| Compound | Case | Functional | Remark | Result |
|---|---|---|---|---|
| α-cristobalite SiO2(101) with 4.9 single silanols per nm² | band of the antisymmetric Hf-Cl stretch of Cl bonded to Hf (mixed with the skeletal bend at Si bonded to four O; 2 modes per cell) at the reacting site after the step Si-O-H* + HfCl4 → Si-O-HfCl3* + HCl (earlier: SiCl4 binds at O-H and loses Cl as HCl, then H2O replaces the grafted group's Cl with OH, releasing HCl (three times)), 1.6 nm² cell | rev-vdW-DF2 | not checked against measurements; the product may have lower forms; less sure, as it couples to atoms that were held | infrared intensity per cell for polarization perpendicular to the surface 6.6 km/mol |
| Ru(0001) (clean) | band of the symmetric Ru-F stretch of F bonded to three Ru (2 modes per cell) at the reacting site before the step WF4* → WF3* + F* (earlier: WF6 dissociates at its bond to F, then the fragment gives F to the face), 1.0 nm² surface cell | rev-vdW-DF2 | not checked against measurements | infrared intensity per cell for polarization perpendicular to the surface 8.7 km/mol |
| otherwise clean Si(001)-2×1, with its top layer of Ge | band of the scissor of SiH2 bonded to two Ge (one mode per cell) at the reacting site before the step SiH2* → SiH* + H* (bridging neighbouring atoms of two dimers in one row (Ge and Ge)), 2.4 nm² cell | r2SCAN+rVV10 | not checked against measurements | infrared intensity per cell for polarization perpendicular to the surface 47 km/mol |
| hydroxyl-covered (0001) face of alpha-Al₂O₃ with 15.3 bridged OH groups/nm² | band of the O-H stretch of hydrogen-bonded OH bonded to two Al (one mode per cell) at the reacting site after the step O-H* + O-Hf(OH)3* → (O)2Hf(OH)2* + H2O (earlier: HfCl4 binds at O-H and loses Cl as HCl, then H2O replaces the grafted group's Cl with OH, releasing HCl (three times)), 1.4 nm² surface cell | r2SCAN+rVV10 | not checked against measurements; the product may have lower forms | infrared intensity per cell for polarization perpendicular to the surface 0.0 km/mol |
| NH₂/NH-terminated β-Si₃N₄(101̄0) (4.5 NH₂ nm⁻², 4.5 NH nm⁻²) | band of the wag of NH2 bonded to Si (mixed with the motion of the slab's own bonds; 6 modes per cell), 1.3 nm² surface cell | DFT (PBEsol) | not checked against measurements; less sure, as it couples to atoms that were held; rough, from few k-points | IR band intensity per simulation cell (sum over both field directions parallel to the surface) 2500 km/mol |